First-principles data

According to r2SCAN+D4, Cl6 Cs2 Fr1 I3 (C2/m) has a calculated minimum direct band gap of 2.571 eV. At the hybrid DFT (HSE06) level, Al1 Ga1 In2 Se6 (P1) (under 6 GPa pressure) shows a calculated minimum direct band gap of 2.007 eV.